Calculated properties

| formula | case | functional | result |
|---|---|---|---|
| post-reaction complex of the ligand exchange NbHCl<sub>4</sub> + AlH<sub>3</sub> → NbH<sub>2</sub>Cl<sub>3</sub> + AlH<sub>2</sub>Cl in the gas phase | in the singlet electronic state | ωB97X-D3(BJ) | interatomic distance R(Nb-Cl) for the bond cleaved during the reaction 4.20 Å; MBO of the Nb–Cl bond that breaks in the reaction 0.00; interatomic distance R(Al-H) for the bond cleaved during the reaction 1.70 Å; MBO of the Al–H bond that breaks in the reaction 0.42; Nb-H bond distance (bond that forms during the reaction) 1.85 Å; Mayer bond order for the niobium–hydrogen bond established in the course of the reaction 0.51 |
| NbHCl<sub>4</sub> + AlH<sub>3</sub> → NbH<sub>2</sub>Cl<sub>3</sub> + AlH<sub>2</sub>Cl (gas-phase ligand exchange) | - | ωB97X-D3(BJ) | length of the first reactant's niobium–chlorine bond undergoing reaction 2.25 Å; Nb-Cl Mayer BO (reacting bond, reactant 1) 1.14; Hirshfeld stockholder charge of the first reactant's niobium atom 0.70 e; d(Al–H) of the reacting bond in the second reactant 1.59 Å; Mayer bond order of the reacting Al-H bond in the second reactant 0.95; aluminum partial charge in reactant 2 (Hirshfeld scheme) 0.49 e |
| prereactive complex in the gas-phase abstraction reaction of Nb(CH<sub>3</sub>)<sub>3</sub>Cl<sub>2</sub> with SiCl<sub>3</sub> forming Nb(CH<sub>3</sub>)<sub>3</sub>Cl and SiCl<sub>4</sub> | 2S+1 = 2 | ωB97X-D3(BJ) | interatomic distance R(Nb-Cl) for the bond cleaved during the reaction 2.34 Å; MBO of the Nb–Cl bond that breaks in the reaction 1.06; Si-Cl bond distance (bond that forms during the reaction) 3.23 Å; Mayer bond order for the silicon–chlorine bond established in the course of the reaction 0.08 |